adsorbate-free hexagonal La₂O₃(0001), Cl atom (bonded to Mo, and to La of the surface) of intact adsorbed MoO2Cl2, θ = 0.83 nm⁻² by r2SCAN ΔSCF on r2SCAN+rVV10 geometries (remark: not checked against measurements) → initial-state part of the Cl 2p3/2 shift (relative to Cl bonded to Mo in gaseous MoO2Cl2) -2.10 eV